{"formula": "amorphous In-Ga-Zn-O (In:Ga:Zn = 1:3:6)", "case": "Ga atom (bonded to 4 O; 2.81 Å from the defect) at an O vacancy with one H 2.5 Å away (charge -1; as H on metal; the missing O was bonded to 1 Ga and 2 Zn; the metals nearest to the vacant site are Zn at 1.3 Å, Ga at 1.7 Å, Ga at 2.8 Å, Zn at 2.9 Å and Zn at 3.4 Å)", "xc": "r2SCAN meta-GGA", "remark": "such values missed their lab check; a learned potential made the glass; metals trap two of the electrons, and in HSE06 such forms are almost never as stable as charge +1", "⁷¹Ga quadrupole coupling constant (C_Q) [MHz]": 11.1, "EFG tensor asymmetry": 0.37}
{"formula": "amorphous indium gallium oxide with an atomic In:Ga ratio of 1:1", "case": "In atom (neighbours O at 2.08, 2.12, 2.16, 2.19 and 2.23 Å; nearest metal In at 3.23 Å; 3.54 Å from the defect) at an O vacancy (charge +2; the missing O was bonded to 3 In and 1 Ga; nearest metals In at 2.0 Å, In at 2.1 Å, Ga at 2.3 Å, In at 2.5 Å and Ga at 3.3 Å)", "xc": "r2SCAN meta-GGA", "remark": "such values missed their lab check, which had only other elements; a learned potential made the glass", "¹¹⁵In quadrupolar coupling constant C_Q [MHz]": 123, "EFG tensor asymmetry": 0.71}
{"formula": "gaseous Al(OiPr)3", "case": "name: triisopropoxoaluminium", "xc": "G0W0@ωB97X-D3(BJ)//ωB97X-D3(BJ)", "negative of the energy of occupied level 1 relative to vacuum, counted from the highest, degenerate levels grouped [eV]": 10.2}
{"formula": "O vacancy with added 2 H near the interface of SiO2 on Si(001) (model 3)", "case": "1.8 Å into the a-SiO₂ from interface 1", "xc": "HSE06 hybrid DFT", "remark": "one site in one model; its depth differs with its charge; not checked against measurements", "E_B (positive = exothermic binding) from 2 atomic H, same charge 0 on both sides of the reaction [eV]": 5.17, "binding energy w.r.t. 2 gas-phase H atoms (positive when bound), Fermi level at the valence band edge of Si [eV]": 5.17, "binding energy relative to 2 free H atoms (positive if bound), Fermi level at mid-gap of Si [eV]": 5.17, "energy gained on binding 2 isolated hydrogen atoms, Fermi level at the CBM of Si [eV]": 5.17}
{"formula": "Si(001)-(2×1) surface terminated with hydrogen except at the reaction site", "case": "band of the Si-Cl stretch of Cl bonded to Si (one mode per cell) at the reacting site before the step Cl* + H* → HCl(g) (with one atom from each of two neighbouring top atoms that aren't dimerised (SiH-Cl and GeH-H); each site atom also has an outer H), in-plane cell area of 2.4 nm²", "xc": "rev-vdW-DF2", "harm. freq. [1/cm]": 508}
{"formula": "the reaction Ir(cod)(Cp)* + O* → Ir(cyclo[CCHCHCHCH])(cod)* + OH* on Ir(211)", "case": "cod: 1,5-cyclooctadiene", "xc": "harmonic transition-state theory on r²SCAN+rVV10//rev-vdW-DF2", "remark": "the same calculation in rev-vdW-DF2 missed its lab check on barriers; an adsorbate's ring lies on the surface, and has nearly left its metal; the barrier may be far too high, as the path may not begin at the reactant's lowest pose", "log10 of the forward rate coefficient in s⁻¹ per surface site at 200 °C, for unit coverages of the reactants": -2.2, "log10 of the forward rate coefficient in s⁻¹ per surface site at 300 °C, for unit coverages of the reactants": 0.4, "log10 of the forward rate coefficient in s⁻¹ per surface site at 400 °C, for unit coverages of the reactants": 2.2, "log10 of the site-normalized backward rate constant in s⁻¹ at unit coverages, 300 °C": -12.3}
{"formula": "the reaction CH3NHCCH* → CH3NCCH* + H* on Al/Cu-terminated θ-CuAl2(101)", "xc": "rev-vdW-DF2", "remark": "this method missed its lab check; the surface itself rearranges", "reaction barrier measured from the adsorbed reactant [eV]": 1.33, "E_TS relative to the gas-phase reactant [eV]": -1.32}
{"formula": "the sixth intermediate in the aqueous cleavage of the Si-N bond of Si(NH2)2F-N(SiH3)2 (a cluster model of silicon nitride) by water (helped by NH3)", "case": "3 further explicit waters, etchant at 1 mol/L, associative path; at this point: adduct", "xc": "B3LYP-D4/C-PCM", "Si–N(leaving group) distance [Å]": 1.971}
{"formula": "grain-boundary diffusion of P along the Σ11 (113)[11̄0] symmetric tilt boundary of fcc Cu", "xc": "DFT (PBEsol)", "remark": "the same calculation in r2SCAN missed its lab check", "relative stability of substitutional P (energy above the lowest-energy P state there) [eV]": 0.00, "energy of the P–vacancy pair on the Cu lattice sites above the P ground-state configuration there [eV]": 0.88, "energy of the P interstitial/interstitialcy relative to the lowest-energy P configuration there [eV]": 0.74}
{"formula": "H-passivated Ge(100)-(2×1), each dimer atom bonded to one H", "case": "reaction Ge-H* + SiH3(NiPr2) → Ge-NiPr2* + SiH4 (ligand's swap with surface hydrogen), A = 1.28 nm² per surface cell", "xc": "ωB97M-V//r²SCAN+rVV10", "remark": "not checked against measurements", "binding energy before reaction (negative if bound) [eV]": -0.59, "ΔE_rxn from the separated reactants to the separated products [eV]": 0.47, "reaction energy at the most stable site found, from separated reactants to separated products [eV]": 0.07, "reaction energy from separated reactants to adsorbed products, before desorption [eV]": 0.13, "desorption energy of the gaseous product [eV]": 0.34}
{"formula": "interstitial H in amorphous In-Sn-Zn oxide (In:Sn:Zn = 4:1:1)", "case": "150-atom sample no. 1", "xc": "HSE06 (relaxed in HSE06) + transition-state theory with r²SCAN prefactors", "remark": "a learned potential made the glass; the activation energy is too high, to judge by measurements on In-Ga-Zn oxides", "activation energy for defect diffusion (charge +1, 100–400 °C) [eV]": 1.10, "log10 of the diffusion pre-exponential factor D_0 in cm²/s, charge state +1, 100 to 400 °C": -1.1}
{"formula": "HZO", "sg": "Pc, No. 7", "case": "nearest-neighbor Hᵢ–W_Hf pair, total magnetic moment 1 μB for q = +2 and 2 μB for q = +1, metastable configuration at q = +2", "xc": "r2SCAN meta-GGA", "remark": "the pair isn't bound at some charges; such energies were too low in their lab check", "classical (Franck-Condon) emission energy for radiative electron capture at charge +2 [eV]": 1.27, "optical ionization energy (vertical) for electron detrapping from charge +1 [eV]": 2.89}
{"formula": "Si₀.₅Ge₀.₅(100)-(2×1):H with one H per dimer atom", "case": "C atom (in C6H18HfN3; bonded to 3 H and N; one of 6 alike) of the adsorbed product of the step Si-H* + Hf(NMe2)4 → Si-Hf(NMe2)3* + HNMe2, adsorbed at a surface density of 0.82 × 10¹⁴ per cm²", "xc": "r²SCAN ΔSCF on r²SCAN+rVV10 geometries", "remark": "not checked against measurements; one random arrangement of the alloy; the product may have lower forms", "C 1s CLS referenced to C bonded to 3 H and N in free Hf(NMe2)4, average of 8 like atoms [eV]": -0.11, "ΔBE_initial(C 1s) vs. C bonded to 3 H and N in gas-phase Hf(NMe2)4, 8-atom mean [eV]": 0.93, "C 1s core-level shift, final-state (screening) term, referenced to the average over 8 C bound to 3 H and N in gaseous TDMAH [eV]": -1.04}
{"formula": "gas-phase reaction MoOF4 + SiH3NHSiH3 → MoO(N(SiH3)2)F3 + HF", "case": "second reactant: a molecular model of an imide bridge; surface modeled: silicon nitride", "xc": "ωB97X-D3(BJ)", "entropy change of the reaction at 298 K and 1 bar [J/(mol K)]": -24.5}
{"formula": "the gas-phase ligand exchange BCl2CH3 + Al(CH3)3 → BCl(CH3)2 + Al(CH3)2Cl", "xc": "r²SCAN-D4//ωB97X-D3(BJ)", "remark": "not checked against measurements", "activation enthalpy at 298 K relative to the separated reactants on the singlet surface [kJ/mol]": -14.5}
{"formula": "zinc-blende boron phosphide", "case": "F_P, q = -1, S = 1/2, F displaced from the lattice site", "xc": "HSE06 hybrid DFT", "remark": "from a small supercell, whose images affect the defect strongly", "on-site spring constant k_min of fluorine in the most compliant direction [eV/Å²]": 3.5, "middle eigenvalue of the on-site force-constant matrix of F [eV/Å²]": 3.6, "maximum principal value of the onsite force-constant tensor Φ_ii of the fluorine atom [eV/Å²]": 28.4}